Calculated properties

formula	case	theory	remark	energy of the solute at its most stable segregation site minus that on a substitutional site in bulk NiAl [eV]
Mo on the Ni site at the coincidence interface between NiAl(110) and O-terminated α-quartz SiO<sub>2</sub>(0001)	one solute atom per 1.74 nm², matched at 15:8 surface cells, rotated by 30°, SiO2 strained by 2.9% and 0.8%	RPBE	not checked against measurements; an idealized interface, with no sites tried inside the SiO2; the partner has distorted	-0.90